Calculated properties

near-interface carbon interstitial in SiO$_2$/4H-SiC(11$\bar{2}$0), depth 0.7 Å in amorphous SiO$_2$ measured from interface 2, bonds to 1 C and 1 O in the +2 charge state and to 1 O and 2 Si in the -2 state by TASK (remark: one site in one model; includes a wider rearrangement of the stack; the defect moves or rebonds away from this site; its depth differs with its charge; the same calculation in HSE06 missed its lab check) => effective U for charge state -1 0.44 eV